face-centered cubic elemental silver / MS-PBEl / density of states within about 0.2 eV of the Fermi level 0.263 states/eV per atom / mean Fermi velocity 14.34 10⁵ m/s